Computed values

(101) surface of α-cristobalite SiO2 with a single-silanol density of 4.9 nm⁻², surface O atom (bonded to H and Si, and to Al of the adsorbate; level with the adsorbate-free surface's top heavy atom) beside intact adsorbed Al(OiPr)3, coverage 0.61 per nm² by r²SCAN+rVV10 => bond length O-H 0.98 Å, bond length O-Si 1.68 Å, bond length O-Al (to the adsorbate) 1.92 Å
amorphous Al2O3 with 7.2 OH per nm², surface O atom (bonded to H, and to Si of the adsorbate; donating an H bond to O; 1.1 Å below the adsorbate-free surface's top heavy atom) beside reacted SiHCl3 (split into Cl2H2OSi (with OH from the slab, with no bond to the surface) and Cl (on Al)), coverage 0.90 per nm² by r²SCAN+rVV10 (remark: one small patch, and a learned potential made the glass; the surface is metastable, as it has a lower form; other products may be lower) => bond length O-H 0.98 Å, bond length O-Si (to the adsorbate) 1.63 Å, hydrogen-bond length from H to its acceptor (donated to O) 1.85 Å